Calculated properties

According to LAK, Sc2OSeTe in Cm (remark: doubtful: it includes the strain energy of another functional's geometry) has a formation energy of -2.07 eV/atom. At the r²SCAN level, HfMoN2 in P-6, no. 174 (remark: doubtful: it includes the strain energy of another functional's geometry) shows a formation energy of -1.32 eV/atom. At the optB88-vdW level, Ge2Sc2Se5 in P-3m1, no. 164 shows a formation energy of -1.14 eV/atom. According to RPBE, HfO6SnSr2 in P4/mmm, no. 123 (remark: doubtful: it includes the strain energy of another functional's geometry) has a formation energy of -2.64 eV/atom. At the PET-MAD-S 1.6 (machine-learned potential) level, CSi5 in P3m1, no. 156 shows a formation energy of 0.26 eV/atom. According to PW91, AgCl5Na4 in Immm, no. 71 (remark: doubtful: it includes the strain energy of another functional's geometry) has a formation energy of -1.60 eV/atom. At the GGA-PBEsol level, Al2BGaSb4 in Pmm2, no. 25 shows a formation energy of 0.13 eV/atom. At the rev-vdW-DF2 level, N8Si5Zr in I-4, no. 82 (remark: doubtful: it includes the strain energy of another functional's geometry) shows a formation energy of -1.09 eV/atom. According to PBE+U, MnO4PbSi in Pnma, no. 62 has a formation energy of -2.43 eV/atom. At the DFT-LDA level, AgGaSSe in I212121, no. 24 shows a formation energy of -0.51 eV/atom. At the r²SCAN level, CdZnSe2 in P3m1 shows a formation energy of -0.77 eV/atom. At the GGA-PBEsol level, MgLuIn3Al3 in P-4m2 shows a formation energy of -0.14 eV/atom.